Simulation summary

Ba₄Te₃ (space group R3̄m) by r2SCAN+rVV10 -> atomic volume 48.2 Å^3/atom
Al₂GeO₅ (space group C2/c) by r2SCAN meta-GGA -> atomic volume 9.0 Å^3/atom
ZrAl₂Ge (space group Pmma) by r2SCAN meta-GGA -> atomic volume 17.7 Å^3/atom
Al₂Si₂O₇ (space group C2/c) by HSE06 hybrid DFT -> atomic volume 10.6 Å^3/atom